FeMoVTa [F-43m]
functional: r²SCAN
wavelength of the reflectance dip: 490 nm
reflectance at the dip minimum: 54 %